Computed values

HSE06 ΔSCF on r²SCAN+rVV10 geometries predicts that a surface Cu atom (bonded to O, and to O of the adsorbate; 0.6 Å below the adsorbate-free surface's top heavy atom) beside intact adsorbed acetic acid on bare Cu2O(111) (coverage 0.81 per nm²) (remark: its lab check passed, but had no case like this; another termination may be more stable; the surface is metastable, as it has a lower form; includes a rearrangement of the slab; less sure for a transition metal in a compound) has a core-level Cu 2p3/2 binding-energy shift (relative to the substrate's own line) of 0.29 eV.
HSE06 hybrid DFT predicts that a N substitutional on O complexed with a Si substitutional on Y (N<sub>O</sub>–Si<sub>Y</sub>) in bixbyite yttrium oxide (charge -1, spin 1/2, on the Y site with 6 O at a mean 2.28 Å, about C1 symmetry, nucleus: O with 4 Y at 2.21 to 2.30 Å, 4.17 Å from the atom with the most spin) (remark: this charge is never the stable one; the sign means little, as η is near 1) has a quadrupole coupling eQVzz/h of ¹⁷O of 0.79 MHz and a field-gradient asymmetry η of 0.93.
r2SCAN meta-GGA gives a Zn atom (bonded to 4 O; 4.00 Å from the defect) at an O vacancy holding one H (charge +1; as H on metal; the missing O was bonded to 2 In, 1 Ga and 1 Zn; nearest metals Ga at 1.8 Å, Zn at 2.1 Å, In at 2.2 Å, In at 2.5 Å and In at 3.4 Å) in amorphous InGaZnO_x (In/Ga/Zn molar ratio 3/2/1) (remark: not checked against measurements; a learned potential made the glass; without the cell's charged background, about 0.2 eV higher per unit of positive charge; with the core hole its sign may differ) an initial-state Zn 1s binding-energy shift (relative to its element's mean in the defect-free film) of 0.13 eV and an initial-state Zn 1s binding-energy shift (relative to the same atom without the defect) of -0.02 eV.
RPBE ΔSCF on r²SCAN+rVV10 geometries gives a W atom (in Cl3W; bonded to 3 Cl, and to 3 Pt of the surface) of the adsorbed product of the step WCl4* → WCl3* + Cl* (earlier: WCl5 dissociates at its bond to Cl) on pristine platinum (111) substrate (θ = 0.94 nm⁻²) (remark: not checked against measurements; the program warned about the relaxation's electronic state; the product may have lower forms; less sure for a transition metal in a compound) a core-level W 4f7/2 binding-energy shift (relative to W bonded to 6 F in gaseous WF6, after adding the adsorbate-free surface's work function) of -6.65 eV.
HSE06 hybrid DFT gives a Mg substitutional on Hf complexed with interstitial Cu (Mg<sub>Hf</sub>–Cu<sub>i</sub>) in monoclinic hafnium oxide (P2<sub>1</sub>/c, #14) (charge 0, spin 1/2, about C1 symmetry, nucleus: O with 1 Cu at 1.91 Å, 2 Hf at 2.07 to 2.16 Å and 1 Mg at 2.14 Å, 1.91 Å from the atom with the most spin) a principal ¹⁷O hyperfine value (smallest in size) of -28.8 MHz, a principal ¹⁷O hyperfine value (middle in size) of -29.2 MHz, a principal ¹⁷O hyperfine value (largest in size) of -73.6 MHz and a core-polarization part of the isotropic ¹⁷O hyperfine coupling of 11.5 MHz.
r²SCAN on HSE06 geometries gives a B substitutional on Al complexed with a Zr substitutional on Al (B<sub>Al</sub>–Zr<sub>Al</sub>) in aluminum nitride (AlN) (charge -1, spin 1, about Cs symmetry, nucleus: Al with 4 N at 1.87 to 1.90 Å, 5.39 Å from the atom with the most spin, mean of 2 alike) (remark: sensitive to the k-mesh; the isotropic part lacks core polarization) an isotropic ²⁷Al hyperfine coupling a of 10.5 MHz and an axial ²⁷Al hyperfine coupling b (A∥ = a + 2b) of 0.69 MHz.
LAK with a full core hole on r²SCAN geometries gives an O atom (neighbours Ga at 1.91 Å (which has 4 O), Ga at 1.92 Å (4 O), Ga at 1.98 Å (4 O); 2.19 Å from the defect) at an O vacancy (charge +2; the missing O was bonded to 3 Ga; nearest metals Ga at 1.8 Å, Ga at 1.8 Å, Ga at 2.3 Å, Zn at 3.3 Å and Zn at 3.4 Å) in amorphous Ga-Zn oxide (Ga:Zn = 1:1) (1 eV broadening, energy scale calibrated to ZnO's measured peak) (remark: such values missed their lab check; a learned potential made the glass; includes a lasting rearrangement of the glass) an onset of the O K-edge absorption (where the cross-section reaches 0.25 Mb) of 532.79 eV, a centroid of the O K-edge absorption (over 528 to 548 eV) of 538.41 eV, a peak energy of the O K-edge absorption (1st of 2 peaks) of 534.2 eV and a peak energy of the O K-edge absorption (2nd of 2 peaks) of 536.5 eV.
ωB97M-V/C-PCM//B3LYP-D4 gives the aqueous cleavage of the Ge-O bond of Ge(GeH3)2(OH)-OGeH3 (a cluster model of germanium's native oxide) by HF with H3O⁺ (3 extra explicit H2O, [preassociated etchant] = 1 M, direct route, no adduct) (remark: this method missed its lab check) a Gibbs energy of the reactant complex relative to the separated reactants (25 °C) of 21.7 kJ/mol, a Gibbs energy of the transition state relative to the separated reactants (Ge-F forms, Ge-O breaks and 3 H transfers, 25 °C) of 21.8 kJ/mol and a Gibbs energy of the product complex relative to the separated reactants (25 °C) of 1.9 kJ/mol.
LC-ωPBE-D3(BJ)/SMD//B3LYP-D4 gives solution-phase oxidation of the Si-Si linkage of SiH<sub>3</sub>-SiH<sub>3</sub> (a molecular cluster representing silicon) by HO<sub>2</sub>⁻ in water (additional explicit waters: none, etchant: 1 mol/L, oxidation mechanism: stepwise) (remark: this method missed its lab check; with so few waters the separated reactants lie too high, so the etchant seems too reactive) a Gibbs energy of the product complex relative to the separated reactants (25 °C) of -510.1 kJ/mol.
r²SCAN on HSE06 geometries predicts that Pb on Al's site in alpha-Al2O3 (R-3c) (charge 0, spin 1/2, about C3 symmetry, nucleus: O with 3 Al at 1.81 to 1.94 Å and 1 Pb at 2.10 Å, 2.1 Å from the atom with the most spin, mean of 3 alike) (remark: in a test radical the isotropic part was over 25% off the all-electron value) has an isotropic ¹⁷O hyperfine coupling a of -93.5 MHz and an axial ¹⁷O hyperfine coupling b (A∥ = a + 2b) of -27.6 MHz.
optB88-vdW//rev-vdW-DF2 predicts that NH<sub>3</sub>(ads) → NH<sub>2</sub>(ads) + H(ads) on Rh(111) at a CO precoverage of 9.9 nm⁻² (slab cell with a surface area of 1.01 nm²) (remark: not checked against measurements) has a reaction energy (each species adsorbed separately) of 1.07 eV.
ωB97X-D3(BJ) gives an intermediate of the gas-phase ligand exchange Pt(acac)2 + SiCl4 → Pt(acac)Cl + SiCl3OC(CH3)(CHC(CH3)(O)) (singlet, with both the old and the new bonds; acac: acetylacetonate) a Pt-O distance (bond that the reaction breaks) of 2.07 Å, a Pt-O Mayer bond order (bond that the reaction breaks) of 0.38, a Si-Cl distance (bond that the reaction breaks) of 2.32 Å, a Si-Cl Mayer bond order (bond that the reaction breaks) of 0.68, a Pt-Cl distance (bond that the reaction forms) of 2.29 Å and a Pt-Cl Mayer bond order (bond that the reaction forms) of 0.66.
rev-vdW-DF2 predicts that the elementary step MoCl<sub>5</sub>* → MoCl<sub>4</sub>* + Cl* on Si-covered Mo(321) with 5.4 preadsorbed Si atoms per nm² (slab cell with a surface area of 1.11 nm²) (remark: this method missed its lab check on clean surfaces' barriers) has an energy of the transition state relative to the gas-phase reactant of -4.19 eV.
RPBE gives Au substituting for Co at the basal ⟨a⟩ edge dislocation in cobalt (Co) (P6<sub>3</sub>/mmc, #194) (b = 1/3⟨11-20⟩, line direction ⟨1-100⟩, slip plane (0001), one defect per 8.7 Å of dislocation line) (remark: the same calculation in r2SCAN missed its lab check in other metals) a binding energy to the dislocation (positive if they attract) of 0.46 eV.
r²SCAN+rVV10 predicts that the band of the umbrella of CH3 bonded to Ir (one mode per cell) at the reacting site after the step Pt(MeCp)Me3 → Pt(MeCp)Me2* + Me* on pristine Ir(111) slab (1.0 nm² per periodic cell) (remark: not checked against measurements; other bonds also changed, which the equation doesn't show; the product may have lower forms) has an infrared intensity (per cell, field normal to the surface) of 0.3 km/mol.
r²SCAN + T-matrix and Boltzmann transport gives a Fe substitutional on Zn (Fe<sub>Zn</sub>) in indium gallium zinc oxide (ZnInGaO<sub>4</sub>) (R3m, #160) (ordered structure, charge state +1, 5 unpaired electrons, free-carrier scattering neglected, defect concentration 1 × 10²⁰ cm⁻³) (remark: this method missed its lab check on dopants that give free carriers; the defect's scattering is probably a little low; leaves out scattering by the defect's spin or reorientation; the real, disordered material conducts heat much less well) a lattice thermal conductivity at 300 K (along c) of 16.8 W/(m K).
r²SCAN+rVV10 gives one He atom on free-standing graphene with a trivacancy (remark: r2SCAN+rVV10 missed its lab check on the few such cases measured) an energy relative to the free gas (at the transition state for passing through) of 1.36 eV and an adsorption energy (in its physisorption well, negative if bound) of -0.016 eV.
transition-state theory with Eckart tunneling on PW6B95-D3(BJ)//ωB97X-D3(BJ) predicts that the reaction of SiBr<sub>4</sub> with HN(CH<sub>3</sub>)<sub>2</sub> to form SiBr<sub>3</sub>N(CH<sub>3</sub>)<sub>2</sub> and HBr in the gas phase (remark: the same calculation in ωB97M-V missed its lab check on rates) has a log10 of the rate constant in cm³ molecule⁻¹ s⁻¹ (100 °C, high-pressure limit) of -17.9, a log10 of the rate constant in cm³ molecule⁻¹ s⁻¹ (200 °C, high-pressure limit) of -17.3, a log10 of the rate constant in cm³ molecule⁻¹ s⁻¹ (300 °C, high-pressure limit) of -16.8 and a log10 of the rate constant in cm³ molecule⁻¹ s⁻¹ (400 °C, high-pressure limit) of -16.5.
transition-state theory on HSE06-D3(BJ)//r²SCAN+rVV10 with a CCSD(T) cluster correction gives the etch step (*O)2SiF2 + HCl(g) → (*O)SiClF2 + *OH (HCl breaking the Si-O back bond; once the site has reacted with 1 HF) on low-cristobalite SiO<sub>2</sub>(101) with 4.9 NH<sub>2</sub> per square nanometre (A<sub>cell</sub> = 1.63 nm²) (remark: r2SCAN+rVV10 missed its lab check on barriers; the surface is metastable, as it has a lower form) a log10 of the rate of crossing the barrier in s⁻¹ (from the gas at 1 Torr, per free site, 25 °C) of -19.0, a log10 of the rate of crossing the barrier in s⁻¹ (from the gas at 1 Torr, per free site, 250 °C) of -10.0 and a log10 of the rate of crossing the barrier in s⁻¹ (from the gas at 1 Torr, per free site, 600 °C) of -5.1.
r2SCAN meta-GGA gives a Ca substitutional on Ga complexed with interstitial Li (Ca<sub>Ga</sub>–Li<sub>i</sub>) in monoclinic gallium oxide (charge 0, on the Ga site with 6 O at 1.94 to 2.07 Å, atom: O with 1 Li at 1.79 Å, 2 Ga at 1.83 to 1.95 Å and 1 Ca at 2.23 Å, 1.8 Å from the defect) a Bader charge of O (ground state) of -1.36 e and a change in the Bader charge of O (from the perfect crystal) of -0.06 e.
detailed balance with unit sticking on r²SCAN+rVV10//rev-vdW-DF2 predicts that adsorbed CH<sub>3</sub>CH<sub>2</sub>CH<sub>2</sub>CH<sub>3</sub> on Al-terminated Ni<sub>2</sub>Al<sub>3</sub>(10-11) (remark: the same calculation in rev-vdW-DF2 missed its lab check on binding energies) has a log10 of the desorption rate constant in s⁻¹ (200 °C) of 11.4, a log10 of the desorption rate constant in s⁻¹ (300 °C) of 12.0 and a log10 of the desorption rate constant in s⁻¹ (400 °C) of 12.4.
binary-encounter-Bethe (BEB) theory on G0W0 levels//ωB97X-D3(BJ) gives gaseous HSO2 (name: hydridodioxosulfur) (remark: not checked against measurements) a total electron-impact ionization cross section at 12 eV of 0.0547 Å², a total electron-impact ionization cross section at 15 eV of 0.441 Å², a total electron-impact ionization cross section at 20 eV of 1.55 Å², a total electron-impact ionization cross section at 30 eV of 3.53 Å², a total electron-impact ionization cross section at 50 eV of 5.48 Å² and a total electron-impact ionization cross section at 70 eV of 6.12 Å².
r2SCAN meta-GGA gives a Zn atom (bonded to 5 O; 3.54 Å from the defect) at interstitial H (charge -1; as a hydroxyl; nearest metals In at 2.6 Å, In at 2.7 Å, In at 2.7 Å, In at 2.7 Å and In at 2.7 Å) in amorphous InGaZnO_x (In/Ga/Zn molar ratio 4/1/1) (remark: such values missed their lab check; a learned potential made the glass; the structure isn't a minimum in HSE06; it may ionize in a larger cell; metals trap two of the electrons, and in HSE06 such forms are almost never as stable as charge +1) a quadrupole coupling C_Q of ⁶⁷Zn of -19.0 MHz and a field-gradient asymmetry η of 0.52.
HISS gives the Si_2O≡Si• dangling bond with added OH, near the HfSiO<sub>4</sub>/Si(001) interface (0.6 Å into the silicon from its lower (001) interface with HfSiO<sub>4</sub> (interface 2)) (remark: one site in one model; the site was built around H, so may be tight; a lower structure may be missing; not checked against measurements) a passivation reaction energy (negative if exothermic) exchanging atoms with O2 molecules and H2 molecules (Fermi level at mid-gap of Si) of -4.74 eV and a passivation reaction energy (negative if exothermic) from H2O, releasing 1/2 H2 (Fermi level at mid-gap of Si) of -1.98 eV.
rev-vdW-DF2 predicts that the reaction iPr-amd* → CH3CH(CH3)NCCH3* + CH3CH(CH3)N* on Al-terminated NiAl(100) (iPr-amd: N,N'-diisopropylacetamidinate) (remark: this method missed its lab check) has an activation barrier from the adsorbed reactant of 0.20 eV.
r²SCAN+rVV10 gives a rearranged form of amorphous Si3N4 with NH2 and NH, after adsorbing 1.7 HF per nm² (1.16 nm² cell) (remark: a rebuilt layer, which a real surface needn't reach; one patch of a glass that a learned potential made; the starting surface has a lower form) a number of broken back bonds in the cell of 7.
PBEsol at r²SCAN's lattice gives a P substitutional on Si complexed with a P substitutional on Si (P<sub>Si</sub>–P<sub>Si</sub>) in sinoite (disilicon dinitride oxide) (charge -2, C1 symmetry, local vibrational mode: the 2nd highest of 2, mostly of atoms other than the defect's P, in a phonon gap) (remark: its lab check passed, but had no case like this) a harmonic wavenumber of 808 cm-1.
r²SCAN+rVV10 gives HfO<sub>2</sub>:(Mg,Ta) in the polar Pca2₁ phase, on 3.12% and 6.25% of cation sites respectively (mechanically free, single SQS configuration Hf<sub>29</sub>Ta<sub>2</sub>MgO<sub>64</sub>, uniform polarization flip, spacer layers turn polar and polar layers turn into spacers) (remark: not checked against measurements) a switching barrier of 79.3 meV per formula unit, an energy of the reversed state relative to the start, with the dopants left in place of -1.2 meV per formula unit and a spontaneous polarization (half the charge switched along c) of 53.9 μC/cm².
r²SCAN+rVV10 gives the reaction InCH3(g) → InCH3* (adsorption of a growth species) on clean (110) surface of GaP (A<sub>cell</sub> = 1.25 nm²) (remark: its k-points omit Γ, so the gap may be too wide) a highest occupied level of the slab (before adsorption, relative to vacuum) of -5.79 eV, a lowest unoccupied level of the slab (before adsorption, relative to vacuum) of -3.92 eV, a highest occupied level of the slab (with the molecule adsorbed, relative to vacuum) of -5.40 eV and a lowest unoccupied level of the slab (with the molecule adsorbed, relative to vacuum) of -3.57 eV.
rev-vdW-DF2//r²SCAN+rVV10 predicts that Si2Cl6 adsorbed on bare Si0.5Ge0.5(100), with buckled dimers (p(2×2)) (coverage 0.82 per nm², reacted: split into Si2Cl5 (on Ge) and Cl (on Si), 1 Si-Cl bond opened) (remark: the same calculation in r2SCAN+rVV10 missed its lab check; one random arrangement of the alloy; other products may be lower) has a reactive adsorption energy from the gas (negative if exothermic) of -2.18 eV.
rev-vdW-DF2 predicts that polar α-In<sub>2</sub>Se<sub>3</sub>-type monolayer Al<sub>2</sub>Se<sub>3</sub> covered with a monolayer of PtSe<sub>2</sub> (PtSe<sub>2</sub> (1×1) on the four-coordinate face of the polar monolayer (1×1), the latter strained to match and polarized toward the interface) (remark: not checked against measurements) has an electrostatic potential step (vacuum above minus below) of 1.571 V.
transition-state theory on r²SCAN+rVV10 gives the reaction Si-H + HBr → Si-Br + H2 of one molecule with one Si-H bond in non-crystalline SiCN hydrogenated to 21 at.% H (cell formula Si<sub>46</sub>N<sub>32</sub>C<sub>26</sub>H<sub>28</sub>) (scissile bond 1.49 Å, one site picked for a low-lying TS, Si reaction center bound to 1 H and 3 C, departing H bound to 1 Si) (remark: not checked against measurements; the glass is a bond-switching model; no tunnelling or back reaction) a log10 of the prefactor in s⁻¹ (including the zero-point term, 25 °C) of 13.1, a log10 of the prefactor in s⁻¹ (including the zero-point term, 400 °C) of 13.1 and a log10 of the prefactor in s⁻¹ (including the zero-point term, 900 °C) of 13.1.